| Formula | Case | Theory | Hirshfeld partial charge on silicon [e] | Hirshfeld partial charge on hydrogen [e] | Hirshfeld partial charge on chlorine [e] | Hirshfeld partial charge on iodine [e] |
|---|---|---|---|---|---|---|
| gaseous SiHClI⁺ | singlet, cation of: chloroiodosilyl radical | ωB97X-D3(BJ) | 0.58 | 0.03 | 0.10 | 0.30 |